DFT results

We ran PBE+D3 on the (0001) surface plane of phenacite-type Ge3N4 (film 6.2 angstroms in thickness) and found that its electron affinity is 5.19 eV.

When ZrTiSi4 (No. 38) is calculated with PET-OMat-S (machine-learned potential), the volume is 15.6 Å³/atom.